Ca2Ga2GeO7 (P21) was studied in DFT-r2SCAN, where its formation energy equals -2.5 eV/atom.